First-principles data

formula & system & method & remark & result \\
\hline
amorphous HfO$_{2}$ with 6.7 OH/nm² & reaction [C7H17NO2Si]H* + Hf(NMe2)4 → [C7H17NO2Si]Hf(NMe2)3* + HNMe2 (Hf(NMe2)4 = tetrakis(dimethylamido)hafnium) at a full inhibitor layer of (3-aminopropyl)triethoxysilane (bound by APTES + H* → SiC7H18NO2* + C2H6O; 1.7 per nm²), 1.19 nm² supercell, gas pressure 10 Pa & transition-state theory on rev-vdW-DF2//r²SCAN+rVV10 & not checked against measurements; one patch of a glass that a learned potential made; with estimated vibrations & log10 of the net rate per site in s⁻¹, ignoring competing reactions (150 °C) -2.5; log10 of the net rate per site in s⁻¹, ignoring competing reactions (250 °C) -3.4; log10 of the net rate per site in s⁻¹, ignoring competing reactions (350 °C) -4.0 \\
amorphous SiO2 with 4.1 OH per nm² & reaction O-H* + Cu(hfac)2 → O-Cu(hfac)* + Hhfac (Cu(hfac)2 = bis(hexafluoroacetylacetonato)copper), 2.90 nm² cell, gas at 10 Pa & transition-state theory on HSE06-D3(BJ)//r²SCAN+rVV10 & r2SCAN+rVV10 missed its lab check on sticking probabilities; one patch of a glass that a learned potential made; the slab has a lower form & log10 of the net rate per site in s⁻¹, ignoring competing reactions (150 °C) 1.3; log10 of the net rate per site in s⁻¹, ignoring competing reactions (250 °C) 0.8; log10 of the net rate per site in s⁻¹, ignoring competing reactions (350 °C) 0.3; log10 of the net rate per site in s⁻¹, ignoring competing reactions (450 °C) -0.1 \\